formula & symmetry & system & functional & average DOS within approximately ±0.2 eV of the Fermi level [states/eV per atom] & spin polarization near the Fermi level [%] & maximum spin magnetic moment on a single atom [Bohr magnetons] \\
\hline
(11-20)-oriented trigonal Cu2CoRu surface & P3m1 & 7.7 Å film & PBEsol & 0.985 & -14.87 & 1.698 \\